DFT results

PBE+D3(BJ) run on ZrTiS2Se2 (P3m1), Br substituting for S (next to 3 Ti), 1 in 8 finished: substitution energy = -0.21 eV
DFT-LDA run on In4S5Se (C2), neutral S-on-Se antisite, 40-atom cell, from the pure elements finished: formation energy = -0.36 eV
DFT (PBEsol) run on ordered Hf0.25Zr0.25Ti0.5O2 (C2, monoclinic) finished: crystal density = 5.368 g/cm3, ⟨dNN⟩ = 1.935 Å, lattice constant a = 10.04 Å, unit cell dimension b = 5.520 Å, c-axis length = 5.511 Å, conventional unit-cell parameter β = 90.64 degrees
HSE06@PBE run on 2H-Si0.5Ge0.5, (10-10) facet, 10.2 Å film, hydrogen-capped finished: electron affinity (EA) = 3.30 eV
r2SCAN meta-GGA run on Pd3Ni3GeSi2 (P-6), In substituting for Si (next to 6 Ni and 3 Pd), 25% In finished: density of states within about 0.4 eV of the Fermi energy = 0.350 states/eV per atom
DFT (PBEsol) run on CoPdGe (cobalt palladium germanide) (P4/nmm, tetragonal), (100) facet, 3.6 Å film finished: WF = 4.74 eV
DFT (PBEsol) run on Ti3O2 (R-3c), (10-11) surface, 4.2 Å film finished: WF = 3.04 eV
DFT (PBEsol) run on Ta2NbRu3 (P4/mmm), (110) surface, 4.3 Å film finished: WF = 4.47 eV
DFT (PBE) run on lanthanum yttrium oxide (P3m1, trigonal), (11-20) facet, 7.6 Å film (remark: doubtful: it includes the strain energy of another functional's geometry) finished: specific surface energy = 1.01 J/m2
DFT-LDA run on AlGaInPSb2 (C222_1, orthorhombic) finished: formation enthalpy = -0.20 eV per atom
GFN1-xTB (tight binding) run on AlInGa6N8 (P1) finished: volume per atom = 13.3 Å³/atom
DFT (PBEsol) run on intermetallic RbSn3 (P6_3/mmc, hexagonal), (0001) facet, 5.4 Å film finished: ionization potential = 3.48 eV
PET-OMat-S (machine-learned potential) run on TaTi3Si4 (tantalum titanium silicide) (Pmmm, orthorhombic), neutral H interstitial defect (H(i)), 32-atom cell, from the pure elements finished: formation energy = 0.45 eV
PET-MAD-S 1.6 (machine-learned potential) run on intermetallic TiRu2 (I4_1/amd, tetragonal) finished: volume per atom = 14.3 Å³/atom
MACE-MPA-0 (machine-learned potential) run on intermetallic ThPb (R-3m, rhombohedral), (11-20) facet, 8.7 Å film finished: specific surface energy = 0.85 J/m2
DFT (PBEsol) run on TiZr2NbO8 (titanium zirconium niobium oxide) (Pmmm, orthorhombic) finished: crystal density = 5.260 g/cm3, ⟨dNN⟩ = 2.025 Å, lattice constant a = 3.131 Å, c-axis length = 6.759 Å, average distance between Zr and its 6 nearest neighbours = 2.066 Å
r2SCAN meta-GGA run on ThCr2Si2-type LaCo2P2 (I4/mmm), (101) surface, 7.1 Å film finished: WF = 4.19 eV
DFT (PBE) run on Mg3NP (Pnma, orthorhombic), (100) facet, 5.9 Å film finished: ionization potential = 3.96 eV
DFT (PBE) run on calcium oxide, (001) slab, about 14 Å thick finished: ionization potential = 3.97 eV
DFT (PBEsol) run on calcium fluoride (Pmc2_1, orthorhombic), (010) facet, 16.7 Å film finished: specific surface energy = 0.75 J/m2; vs experiment: CaF2 (phase not stated): surface energy 0.45 J/m² (78 K)
optB88-vdW run on HfWTi2O8 (hafnium tungsten titanium oxide) (Cmm2, orthorhombic), neutral Ti vacancy (V(Ti)) (site 2 of 2), 24-atom cell finished: density of states within about 0.4 eV of the Fermi energy = 0.000 states/eV per atom
PBE+D3 run on ordered Cd0.5Zn0.5S (P3m1, trigonal) finished: computed Eg = 1.45 eV
DFT (PBEsol) run on MoO6Te (P4mm, tetragonal) finished: formation enthalpy = -1.41 eV per atom
DFT-LDA run on K2NiF4-type Ba2RuO4 (I4/mmm), (001) surface, 20.0 Å film finished: WF = 2.32 eV